Computed values

* amorphous In-Ga-Zn oxide (In:Ga:Zn = 10:1:1), 6 Ga atoms, defect-free, quenched sample 6: r2SCAN with semicore states (remark: such values missed their lab check; a learned potential made the glass) avg. ⁷¹Ga QCC magnitude (C_Q, all sites) 18.2 MHz, average absolute ⁷¹Ga NQCC (C_Q) across the 4 sites bonded to 4 O atoms 15.7 MHz
* amorphous Ga-Zn oxide (Ga:Zn = 1:2), 24 Ga atoms, defect-free, quenched sample 7: LAK on r2SCAN geometries (remark: such values missed their lab check; a learned potential made the glass) avg. ⁷¹Ga QCC magnitude (C_Q, all sites) 14.6 MHz, average absolute ⁷¹Ga NQCC (C_Q) across the 23 sites bonded to 4 O atoms 14.1 MHz
* amorphous Ga-Zn oxide (Ga:Zn = 2:1), 48 Ga atoms, defect-free, quenched sample 3: LAK on r2SCAN geometries (remark: such values missed their lab check; a learned potential made the glass) avg. ⁷¹Ga QCC magnitude (C_Q, all sites) 15.0 MHz, average absolute ⁷¹Ga NQCC (C_Q) across the 37 sites bonded to 4 O atoms 15.0 MHz, average absolute ⁷¹Ga NQCC (C_Q) across the 11 sites bonded to 5 O atoms 15.2 MHz
* indium gallium oxide (amorphous, 3 In per 1 Ga), 18 Ga atoms, undefected host, quenched structure no. 6: LAK on r2SCAN geometries (remark: such values missed their lab check; a learned potential made the glass) avg. ⁷¹Ga QCC magnitude (C_Q, all sites) 15.2 MHz, average absolute ⁷¹Ga NQCC (C_Q) across the 10 sites bonded to 4 O atoms 15.7 MHz, average absolute ⁷¹Ga NQCC (C_Q) across the 6 sites bonded to 5 O atoms 15.2 MHz
* indium gallium oxide (amorphous, 1 In per 2 Ga), 48 Ga atoms, undefected host, quenched structure no. 7: r2SCAN with semicore states (remark: such values missed their lab check; a learned potential made the glass) avg. ⁷¹Ga QCC magnitude (C_Q, all sites) 18.4 MHz, average absolute ⁷¹Ga NQCC (C_Q) across the 31 sites bonded to 4 O atoms 18.9 MHz, average absolute ⁷¹Ga NQCC (C_Q) across the 14 sites bonded to 5 O atoms 17.8 MHz, average absolute ⁷¹Ga NQCC (C_Q) across the 3 sites bonded to 6 O atoms 16.2 MHz
* non-crystalline In–Ga–Zn oxide with [In]:[Ga]:[Zn] = 2:3:1, 36 Ga atoms, undefected host, quenched structure no. 5: r2SCAN with semicore states (remark: such values missed their lab check; a learned potential made the glass) avg. ⁷¹Ga QCC magnitude (C_Q, all sites) 16.1 MHz, average absolute ⁷¹Ga NQCC (C_Q) across the 23 sites bonded to 4 O atoms 15.9 MHz, average absolute ⁷¹Ga NQCC (C_Q) across the 13 sites bonded to 5 O atoms 16.3 MHz
* non-crystalline In–Ga–Zn oxide with [In]:[Ga]:[Zn] = 1:3:2, 36 Ga atoms, undefected host, quenched structure no. 6: r2SCAN with semicore states (remark: such values missed their lab check; a learned potential made the glass) avg. ⁷¹Ga QCC magnitude (C_Q, all sites) 17.6 MHz, average absolute ⁷¹Ga NQCC (C_Q) across the 26 sites bonded to 4 O atoms 18.2 MHz, average absolute ⁷¹Ga NQCC (C_Q) across the 10 sites bonded to 5 O atoms 16.2 MHz
* indium gallium oxide (amorphous, 1 In per 5 Ga), 60 Ga atoms, undefected host, quenched structure no. 3: r2SCAN with semicore states (remark: such values missed their lab check; a learned potential made the glass) avg. ⁷¹Ga QCC magnitude (C_Q, all sites) 18.6 MHz, average absolute ⁷¹Ga NQCC (C_Q) across the 39 sites bonded to 4 O atoms 18.6 MHz, average absolute ⁷¹Ga NQCC (C_Q) across the 20 sites bonded to 5 O atoms 18.6 MHz
* non-crystalline In–Ga–Zn oxide with [In]:[Ga]:[Zn] = 1:1:2, 18 Ga atoms, undefected host, quenched structure no. 8: LAK on r2SCAN geometries (remark: such values missed their lab check; a learned potential made the glass) avg. ⁷¹Ga QCC magnitude (C_Q, all sites) 13.8 MHz, average absolute ⁷¹Ga NQCC (C_Q) across the 16 sites bonded to 4 O atoms 14.1 MHz
* gallium zinc oxide (amorphous, 1 Ga per 5 Zn), 12 Ga atoms, undefected host, quenched structure no. 6: LAK on r2SCAN geometries (remark: such values missed their lab check; a learned potential made the glass) avg. ⁷¹Ga QCC magnitude (C_Q, all sites) 13.6 MHz, average absolute ⁷¹Ga NQCC (C_Q) across the 8 sites bonded to 4 O atoms 13.4 MHz, average absolute ⁷¹Ga NQCC (C_Q) across the 4 sites bonded to 5 O atoms 14.2 MHz